DFT-HSE06 run on rhombohedral Th₅Sn₂As₄N₄ (space group R-3m, #166) finished: calculated band gap = 0.00 eV
phonons at Γ and the response to a field (r2SCAN+rVV10) run on orthorhombic GeS, temperature: 300, carriers: holes, doping: 19 finished: static permittivity, as AMSET was given it = 18.0, polar phonon's effective energy = 36 meV
DFT-HSE06 run on tetragonal KNa₃Ga₄O₈ (space group P-4, #81) finished: magnetic moment = 0.00 μB/atom
DFT-r2SCAN run on monoclinic Y₅Ta₂O₁₂ (space group C2/m, #12) finished: magnetic moment = 0.00 μB/atom